compound	system	method	remark	charge state stable throughout the bixbyite In2O3 bandgap [e]
an O vacancy with added Cl near the interface of amorphous Al2O3 on bixbyite In2O3(001)	0.1 Å into the amorphous Al2O3 from interface 1	r2SCAN	one site in one model; shallow levels aren't counted	1